DFT results

diamond-cubic Ge (Fd-3m), Ga on Ge's site next to N on Ge's site, at the measured lattice, charge -1, spin 1/2, about C3v symmetry, nucleus: Ge with 1 N at 2.08 Å and 3 Ge at 2.50 Å, with the most spin, mean of 3 alike; hybrid DFT (HSE06) (remark: the cell is far too small for this state; sensitive to the k-mesh; the isotropic part lacks core polarization); ⁷³Ge isotropic HF parameter a: -69.7 MHz; b(⁷³Ge) (hyperfine tensor with A∥ = a + 2b): -2.29 MHz